Simulation summary

Formula, Symmetry, Case, lab value, Theory, Result
SiC, I-4m2, +1% biaxial strain in the (001) plane, -, PBE, lattice parameter a 3.133 Å; lattice constant c 4.357 Å
lithium tantalum niobium sulfide (Li2TaNbS6), Pmc21, "W_Ta center, 1-in-4 replacement", -, PBE, lattice parameter a 3.452 Å; unit-cell parameter b 15.32 Å; lattice constant c 7.842 Å; mean distance between the dopant and its 6 nearest neighbours 2.430 Å; change in average atomic volume -0.896 %
hexagonal close-packed Al, -, -, "Al (fcc, Fm-3m): density 2.698 g/cm³ (298 K)", PBE, lattice parameter a 2.857 Å; lattice constant c 4.703 Å; ρ 2.695 g cm⁻³; average nearest-neighbour interatomic distance 2.857 Å; shortest interatomic distance 2.857 Å
indium gallium aluminum nitride (InGa2Al5N8), P-42m, "Cd_Al center (site 2 of 2), 1-in-10 replacement", -, PBE, lattice parameter a 4.546 Å; lattice constant c 9.174 Å; mean distance between the dopant and its 4 nearest neighbours 2.183 Å; change in average atomic volume 2.914 %
cubic BaSnO3, -, "Sr_Ba center, 1-in-7 replacement", -, PBEsol, lattice parameter a 4.125 Å; mean distance between the dopant and its 12 nearest neighbours 2.881 Å; change in average atomic volume -0.733 %
B4N2AsP, P1, "C_N center (site 1 of 2), with 12.5% carbon", -, PBEsol, lattice parameter a 3.268 Å; unit-cell parameter b 5.099 Å; lattice constant c 5.528 Å; mean distance between the dopant and its 3 nearest neighbours 1.554 Å; change in average atomic volume 0.577 %
BiSb3Se2Te4, Cm, -, -, PBE+D3(BJ), lattice parameter a 7.300 Å; unit-cell parameter b 4.215 Å; lattice constant c 19.76 Å
tungsten molybdenum silicide (W3MoSi8), P2/m, -, -, PBEsol, lattice parameter a 4.518 Å; unit-cell parameter b 4.530 Å; lattice constant c 7.834 Å
ScHO2, Cmc21, "N substituting for O (3-fold site), 6.25% N", -, r2SCAN+D3(BJ), lattice parameter a 3.245 Å; unit-cell parameter b 12.87 Å; lattice constant c 4.039 Å
niobium vanadium oxide (NbVO4), Cmmm, -, -, r2SCAN, lattice parameter a 6.677 Å; unit-cell parameter b 6.570 Å; lattice constant c 3.018 Å; ρ 5.213 g cm⁻³; average nearest-neighbour interatomic distance 1.987 Å; average bond length from Nb to its 6 closest atoms 1.989 Å
Hf3Ti3N4O6, Cm, -, -, PBEsol, lattice parameter a 10.05 Å; unit-cell parameter b 3.909 Å; lattice constant c 10.19 Å
scandium aluminum nitride (ScAlN2), P3m1, "Se_N center (next to 3 Al and 1 Sc), 1-in-18 replacement", -, PBEsol, lattice parameter a 3.352 Å; lattice constant c 5.265 Å; mean distance between the dopant and its 4 nearest neighbours 2.476 Å; change in average atomic volume 4.412 %
tantalum molybdenum sulfide (TaMoS4), P-6m2, -, -, PBE+D3(BJ), lattice parameter a 3.227 Å; lattice constant c 12.01 Å
ZrN, P63/mmc, -, -, LDA, lattice parameter a 3.148 Å; lattice constant c 5.413 Å
Cd2STe, P-4m2, "P substituting for Te, 1 in 8", -, PBE, lattice parameter a 4.371 Å; lattice constant c 6.265 Å; mean distance between the dopant and its 4 nearest neighbours 2.524 Å; change in average atomic volume -2.184 %
Si7Ge6Sn, Cm, "B substituting for Si (site 6 of 7), 1 in 21", -, PBE, lattice parameter a 6.888 Å; unit-cell parameter b 3.977 Å; lattice constant c 22.93 Å; mean distance between the dopant and its 4 nearest neighbours 2.165 Å; change in average atomic volume -2.123 %
4H-CdI2, P63mc, "S substituting for I (site 1 of 2), 1 in 16", -, PBE+D3(BJ), lattice parameter a 4.218 Å; lattice constant c 13.47 Å; mean distance between the dopant and its 3 nearest neighbours 2.590 Å; change in average atomic volume -2.318 %
barium manganese germanide (BaMnGe), P4/nmm, "Ca_Ba center, with 12.5% calcium", -, LDA, lattice parameter a 3.943 Å; lattice constant c 9.611 Å; mean distance between the dopant and its 4 nearest neighbours 2.977 Å; change in average atomic volume -3.910 %
tantalum niobium carbide (Ta2NbC3), P-6m2, -, -, r2SCAN, lattice parameter a 3.710 Å; lattice constant c 13.21 Å
ZnGeN2, R-3m, -, -, r2SCAN, lattice parameter a 2.957 Å; lattice constant c 15.09 Å
magnetite (Fe3O4), Fd-3m, "Cr substituting for Fe (6-fold site), 1 in 12", -, PBEsol, lattice parameter a 8.262 Å; mean distance between the dopant and its 6 nearest neighbours 1.965 Å; change in average atomic volume -0.187 %
aluminum gallium antimonide (Al5GaSb6), Cm, "Si_Al center (site 2 of 3), with 20% silicon", -, r2SCAN, lattice parameter a 7.557 Å; unit-cell parameter b 13.11 Å; lattice constant c 7.550 Å; mean distance between the dopant and its 4 nearest neighbours 2.665 Å; change in average atomic volume -0.029 %
tantalum niobium oxide (TaNbO5), Pmn21, "As_O center (next to 2 Nb and 1 Ta), 1-in-20 replacement", -, PBE, lattice parameter a 3.880 Å; unit-cell parameter b 3.880 Å; lattice constant c 14.42 Å; mean distance between the dopant and its 3 nearest neighbours 2.442 Å; change in average atomic volume 8.651 %
intermetallic Ag2In, R-3m, -, -, PBE, lattice parameter a 3.118 Å; lattice constant c 21.50 Å; ρ 9.097 g cm⁻³; average nearest-neighbour interatomic distance 2.950 Å; shortest interatomic distance 2.908 Å
Pb6SnS7, R-3m, "P substituting for S (site 1 of 4), 14.3% P", -, PBE, lattice parameter a 4.178 Å; lattice constant c 73.21 Å; mean distance between the dopant and its 6 nearest neighbours 2.904 Å; change in average atomic volume -1.516 %
gallium aluminum nitride (GaAl2N3), P3m1, "Mg_Al center (site 1 of 4), with 8.33% magnesium", -, PBE, lattice parameter a 3.172 Å; lattice constant c 15.34 Å; mean distance between the dopant and its 4 nearest neighbours 2.065 Å; change in average atomic volume 1.189 %
indium scandium zinc oxide (InScZnO4), R3m, "Al_In center, 1-in-4 replacement", -, PBEsol, lattice parameter a 3.357 Å; lattice constant c 26.19 Å; mean distance between the dopant and its 6 nearest neighbours 2.018 Å; change in average atomic volume -2.923 %
W2Mo2SeTe7, P3m1, -, -, rev-vdW-DF2, lattice parameter a 3.504 Å; lattice constant c 27.94 Å
Sr2NCl, R-3m, "In substituting for Sr, 1 in 14", -, PBE, lattice parameter a 3.879 Å; lattice constant c 21.56 Å; mean distance between the dopant and its 3 nearest neighbours 2.369 Å; change in average atomic volume -0.623 %
gallium aluminum nitride (Ga3Al2N5), Cm, -, -, PBEsol, "lattice parameter a 10.43 Å; unit-cell parameter b 3.147 Å; lattice constant c 7.705 Å; ρ 5.028 g cm⁻³; average nearest-neighbour interatomic distance 1.907 Å; ∠(a, c) of the conventional cell 119.5 °"
Ge2Si, C2/m, -, -, PBEsol, "lattice parameter a 13.12 Å; unit-cell parameter b 3.963 Å; lattice constant c 5.594 Å; ∠(a, c) of the conventional cell 115.2 °"
SiO2, P6322, "F_O center (site 2 of 2), 1-in-24 replacement", -, PBE, lattice parameter a 5.103 Å; lattice constant c 8.785 Å; mean distance between the dopant and its 2 nearest neighbours 1.929 Å; change in average atomic volume 1.890 %